Calculated properties

Task: estimate the r²SCAN result for Ba6NiCu (No. 163).
Answer: density of states N(E) averaged over approximately EF ± 0.4 eV 0.939 states/eV per atom

Q: What does BLYP give for a neutral Al vacancy (next to 9 Al and 2 Mn) in MnCoAl12 (Amm2) (28-atom cell)?
A: The density of states N(E) averaged over approximately EF ± 0.4 eV is 0.367 states/eV per atom.

Q: What does r²SCAN give for In4BiTe3 (No. 139)?
A: The density of states N(E) averaged over approximately EF ± 0.4 eV is 0.347 states/eV per atom.

Q: What does optB88-vdW give for V9ZnSi17 (No. 5)?
A: The density of states N(E) averaged over approximately EF ± 0.4 eV is 0.464 states/eV per atom.

Task: estimate the LDA result for a phosphorus substitutional on sulfur (site 1 of 4) in HfZrNb2S8 (No. 12) (1 of 16 replaced).
Answer: density of states N(E) averaged over approximately EF ± 0.4 eV 0.365 states/eV per atom

Q: What does HSE06 give for a neutral iron vacancy in BaFeNiP2 (No. 5) (calculated in a cell of 30 atoms)?
A: The density of states N(E) averaged over approximately EF ± 0.4 eV is 0.323 states/eV per atom, the DOS spin polarization near EF is -5.79 %, the net spin magnetization integrated over the cell is 1.125 μB and the maximum local spin moment is 2.986 μB.

Task: estimate the vdW-DF2 result for V2GaC (P63/mmc).
Answer: density of states N(E) averaged over approximately EF ± 0.4 eV 0.699 states/eV per atom

Task: estimate the GGA-PBEsol result for a silicon substitutional on germanium in Cu2Sb-type manganese aluminum germanide (No. 129) (1 of 8 replaced).
Answer: density of states N(E) averaged over approximately EF ± 0.4 eV 0.567 states/eV per atom, DOS spin polarization near EF -37.93 %, net spin magnetization integrated over the cell 14.29 μB and maximum local spin moment 1.816 μB

Q: What does SCAN give for a thallium substitutional on tin (next to 1 Ge, 1 Si and 2 Sn) in SnGe2Si4 (No. 1) (1 of 4 replaced)?
A: The density of states N(E) averaged over approximately EF ± 0.4 eV is 0.052 states/eV per atom.

Q: What does GGA-PBEsol give for a neutral gold vacancy (site 6 of 7) in Pt2Au13 (No. 2) (calculated in a cell of 30 atoms)?
A: The density of states N(E) averaged over approximately EF ± 0.4 eV is 0.334 states/eV per atom.

Task: estimate the r²SCAN result for a neutral titanium vacancy in TiV4Mo3 (No. 123) (calculated in a cell of 32 atoms).
Answer: density of states N(E) averaged over approximately EF ± 0.4 eV 1.164 states/eV per atom

Q: What does r²SCAN+SOC give for a lead substitutional on silver in Ba4Ag2Ga (No. 166) (1 of 8 replaced)?
A: The density of states N(E) averaged over approximately EF ± 0.4 eV is 0.766 states/eV per atom.

Q: What does GGA-PBEsol give for a lead substitutional on magnesium (next to 12 Mg) in Mg7Au (No. 225) (1 of 56 replaced) (remark: doubtful)?
A: The density of states N(E) averaged over approximately EF ± 0.4 eV is 0.466 states/eV per atom.

Q: What does HISS give for CrB-type scandium monosilicide?
A: The density of states N(E) averaged over approximately EF ± 0.4 eV is 0.368 states/eV per atom.

Q: What does r²SCAN give for a neutral Sb vacancy in LaYAsSb (R3m) (28-atom cell)?
A: The density of states N(E) averaged over approximately EF ± 0.4 eV is 0.291 states/eV per atom.

Task: estimate the LDA result for Ir2Cu3Al5 (No. 12).
Answer: density of states N(E) averaged over approximately EF ± 0.4 eV 0.305 states/eV per atom

Q: What does vdW-DF3-opt2 give for Bi substituting for Se (next to 2 Ti and 1 Zr) in ZrTiSe4 (P2/m) (6.25% Bi)?
A: The density of states N(E) averaged over approximately EF ± 0.4 eV is 0.401 states/eV per atom.

Q: What does LDA give for a neutral scandium vacancy in ScZn2Ge (No. 123) (calculated in a cell of 32 atoms)?
A: The density of states N(E) averaged over approximately EF ± 0.4 eV is 0.337 states/eV per atom.

Task: estimate the r²SCAN+rVV10+SOC result for a lutetium substitutional on yttrium (site 2 of 4) in Y4CuSn8 (No. 25) (1 of 8 replaced) (remark: doubtful).
Answer: density of states N(E) averaged over approximately EF ± 0.4 eV 0.343 states/eV per atom

Task: estimate the r²SCAN result for Zr3TiN (No. 166).
Answer: density of states N(E) averaged over approximately EF ± 0.4 eV 0.887 states/eV per atom

Task: estimate the TM result for a cesium substitutional on potassium in K2HfTaO6 (No. 225) (1 of 8 replaced).
Answer: density of states N(E) averaged over approximately EF ± 0.4 eV 0.514 states/eV per atom

Task: estimate the v2-sregTM result for Sr3Ga8 (P-1).
Answer: density of states N(E) averaged over approximately EF ± 0.4 eV 0.386 states/eV per atom

Q: What does HSE06 give for a tin substitutional on aluminum in Nb4AlC3 (No. 194) (Sn doping level: 25%)?
A: The density of states N(E) averaged over approximately EF ± 0.4 eV is 0.264 states/eV per atom.

Task: estimate the r²SCAN+rVV10 result for a selenium substitutional on sulfur (site 2 of 5) in Hf2TaS5Te (No. 1) (1 of 20 replaced) (remark: doubtful: the cells may differ in a second way, such as a distortion that only some of them made, so their differences needn't come from the stated change).
Answer: density of states N(E) averaged over approximately EF ± 0.4 eV 0.247 states/eV per atom

Q: What does r²SCAN give for a tin substitutional on aluminum in Nb4Al3 (No. 65) (1 of 12 replaced)?
A: The density of states N(E) averaged over approximately EF ± 0.4 eV is 0.765 states/eV per atom.

Q: What does HSE06 give for Sr3Ni4Cu4 (I-42m)?
A: The density of states N(E) averaged over approximately EF ± 0.4 eV is 0.244 states/eV per atom.

Task: estimate the GGA-PBEsol result for a neutral Au-on-Ag antisite (site 1 of 2) in Au12Ag3Ga (P4/mmm) (32-atom cell).
Answer: density of states N(E) averaged over approximately EF ± 0.4 eV 0.320 states/eV per atom

Task: estimate the LDA result for TaW4N5 (No. 8).
Answer: density of states N(E) averaged over approximately EF ± 0.4 eV 0.453 states/eV per atom

Q: What does HSE06 give for a manganese substitutional on niobium in A15 Nb3Si (1 of 24 replaced)?
A: The density of states N(E) averaged over approximately EF ± 0.4 eV is 0.810 states/eV per atom.

Task: estimate the vdW-DF-cx result for a neutral Ni vacancy in NiAl5 (I4/mcm) (48-atom cell).
Answer: density of states N(E) averaged over approximately EF ± 0.4 eV 0.311 states/eV per atom

Q: What does GGA-PBEsol give for the neutral carbon interstitial in Mo3Cr2N5 (No. 187) (calculated in a cell of 40 atoms)?
A: The density of states N(E) averaged over approximately EF ± 0.4 eV is 0.610 states/eV per atom.

Task: estimate the r²SCAN result for neutral lanthanum on the yttrium site in LaY2Ga6 (No. 162) (calculated in a cell of 27 atoms).
Answer: density of states N(E) averaged over approximately EF ± 0.4 eV 0.412 states/eV per atom